Calculated properties

free-standing (101) slab of tetragonal (P42/nmc) ZrO2 with 5 cation layers, Miller indices refer to a 3.6 × 3.6 × 5.2 Å cell, 1 O per 45 Å² cell on each surface replaced by 2 Cl each / LDA on r2SCAN+rVV10 geometries (remark: not checked against measurements) / surface formation energy (mean of both faces, relative to the crystal and free HCl and H2O at 0 K): 0.62 J/m2 / energy with respect to the bulk monoclinic (P21/c) phase and isolated HCl and H2O molecules at 0 K: 229.6 meV per cation / energy of the uncleaved crystal above the bulk monoclinic phase (space group P21/c): 54.7 meV per cation / surface reaction energy for HCl on the bare film, per O swapped for 2 Cl with H2O eliminated (negative if downhill): -2.256 eV / magnitude of the vacuum potential step across the slab: 0.00 eV